Simulation summary

Compound, Space group, Case, Functional, Remark, Result
zinc blende GaP, -, "N–Si complex (N_P–Si_Ga), charge -1, Cs symmetry, local vibrational mode: the 8th highest of 8, in a phonon gap", r²SCAN, "its lab check passed, but had no case like this", harmonic frequency ω 266 1/cm; harmonic vibrational frequency with silicon-30 substituted for the defect's silicon-28 atom 265 1/cm
free-standing graphene with a divacancy and a single F atom, -, atom at the site where it lands, rev-vdW-DF2 on r2SCAN+rVV10 geometries, the spin state depends on the k-mesh, total magnetic moment μ_tot (spin contribution) 0.00 μ_B
Rh, "Fm-3m, cubic", "randomly placed Nb atoms on Rh sites, c = 12.0/100 per lattice site", r2SCAN on PBEsol geometries, -, DOS at E_F 1.0 states/(eV atom)
H-passivated Si(100)-2×1 surface made up of H–Si–Si–H dimers, -, "band of the skeletal bend at Mo bonded to three N and Si (mixed with the skeletal bend at C bonded to three C and N; the higher in wavenumber of 2 such; 2 modes per cell) at the reacting site after the step Si-H* + Mo(NtBu)2(NMe2)2 → Si-Mo(NtBu)2(NMe2)* + HNMe2, A_cell = 1.2 nm²", PBEsol, the product may have lower forms, harmonic band position averaged over modes with intensities as weights 506 1/cm
substitutional Ge on the W site in amorphous W2N, -, site-averaged, RPBE on r2SCAN geometries, not checked against measurements; a learned potential made the glass; sites were chosen for an easy hop of the host's atom, attractive interaction energy with a neighbouring W vacancy (negative if repulsive) 0.09 eV
hydroxylated bixbyite Y2O3(111) surface with 3.1 bridging OH groups per nm², -, "surface Y atom (bonded to 5 O, and to S of the adsorbate; 1.5 Å below the adsorbate-free surface's top heavy atom) beside reacted EtSH (split into C2H5S (on Y) and H (on O)), coverage 0.52 × 10¹⁴ cm⁻²", HSE06 ΔSCF on r2SCAN+rVV10 geometries, "its lab check passed, but had no case like this; other products may be lower; less sure for a transition metal in a compound", ΔBE(Y 3d5/2) vs. the substrate peak 0.32 eV
substitutional Sb on the Ta site in amorphous Ta4N5, -, site-averaged, r²SCAN, not checked against measurements; a learned potential made the glass; some hops differ from the host atom's; some hops don't start from their lowest state; sites were chosen for an easy hop of the host's atom, attractive interaction energy with a neighbouring Ta vacancy (negative if repulsive) -0.03 eV
clean (0001) surface of cobalt, -, "surface Co atom (bonded to 9 Co, and to Cl of the adsorbate; level with the adsorbate-free surface's top heavy atom; one of 9 alike) beside the adsorbed product of the step MoCl3* → MoCl2* + Cl* (earlier: MoCl5 dissociates at its bond to Cl, then the fragment gives Cl to the face), coverage 1.19 × 10¹⁴ cm⁻²", PBEsol ΔSCF on r2SCAN+rVV10 geometries, "its lab check passed, but had no case like this; the product may have lower forms; about the mean of a spin-split line", ΔBE(Co 2p3/2) vs. the substrate peak -0.24 eV
monoclinic ZrO2, P21/c, "Ca on Zr's site next to interstitial H, charge 0, spin 1/2, about C1 symmetry, nucleus: O with 2 Zr at 2.09 to 2.14 Å, 1 O at 2.30 Å and 1 Ca at 2.50 Å, with the most spin", HSE06, this charge is never the stable one, ¹⁷O A_iso -53.6 MHz; ¹⁷O anisotropic HFCC A_aniso (A∥ = A_iso + 2A_aniso) -100 MHz; ¹⁷O quadrupolar coupling constant C_Q -11.4 MHz; η_Q 0.30; ∫(ρ↑ − ρ↓) dV over the atom's Voronoi cell 0.654 electrons; atomic s spin population ρ_s (PAW sphere) 0.011 electrons
wurtzite AlN, "P6_3mc, hexagonal", "B–Ca complex (B_Al–Ca_Al), in the q = -1 charge state", r²SCAN, -, Bader partial charge q on one nitrogen atom lying 1.1 Å from the defect center -2.28 e; Bader partial charge q on one nitrogen atom lying 2.2 Å from the defect center -2.29 e; Bader partial charge q on one aluminum atom lying 2.5 Å from the defect center 2.39 e; Bader partial charge q on one aluminum atom lying 2.6 Å from the defect center 2.39 e; average net Bader charge of 2 nitrogen atoms at a distance of 2.6 Å from the defect centre -2.35 e; average net Bader charge of 2 aluminum atoms at a distance of 3.0 Å from the defect centre 2.39 e
m-HfO2, -, "Sn–Zr complex (Sn_Hf–Zr_Hf), charge -1, spin 1/2, about C1 symmetry, nucleus: O with 3 Hf at 2.10 to 2.21 Å and 1 Sn at 2.35 Å, 2.35 Å from the atom with the most spin", r2SCAN on HSE06 geometries, this charge is never the stable one; in a test radical the isotropic part was over 25% off the all-electron value, ¹⁷O A_iso -59.8 MHz; ¹⁷O anisotropic HFCC A_aniso (A∥ = A_iso + 2A_aniso) -5.83 MHz
amorphous In-Ga-Zn-O (In:Ga:Zn = 2:1:3), -, "O atom (bonded to 1 In and 3 Zn; 2.88 Å from the defect) at an O vacancy holding one H (charge +1; as H on metal; the missing O was bonded to 1 In, 1 Ga and 2 Zn; nearest metals Zn at 1.8 Å, Zn at 1.9 Å, In at 2.2 Å, Ga at 2.3 Å and Zn at 3.4 Å)", r²SCAN, such values missed their lab check; a learned potential made the glass, ¹⁷O quadrupole coupling constant (C_Q) 1.72 MHz; asymmetry parameter η of the electric field gradient tensor 0.33